Task: estimate the r2SCAN result for the (100) facet of Ca₄Ir₈As₇ (P2₁/m, monoclinic) (top layer As, then CaAs and, on the other side, top layer Ca, then As).
Answer: γ_avg 1.01 J m-2 and mean tensile surface stress τ (in-plane average) 0.7 N/m